DFT results

crystal  space group  theory  remark  result
Nb6Mg3Ag  Amm2  PET-OMat-S (machine-learned potential)  without LO-TO splitting  top zone-centre optical mode 279 1/cm
Ti<sub>2</sub>Mn<sub>2</sub>Co<sub>2</sub>GaAl  P-4m2  GGA-PBEsol  -  length of lattice vector a 4.089 Å; c-axis lattice parameter 5.786 Å; ρ 7.213 g/cm^3; ⟨d<sub>NN</sub>⟩ 2.500 Å